crystal; symmetry; case; method; remark; result
FePt4Ni4; I4/mmm; -2.4% uniaxial strain along [100]; EAM (force field); -; "energy relative to the unstrained cell 4.215 meV/atom; uniaxial stress, positive in tension -4.763 GPa"
TlGeTe3; P21/m; -; HSE06; doubtful: it includes the strain energy of another functional's geometry; energy of formation 0.03 eV per atom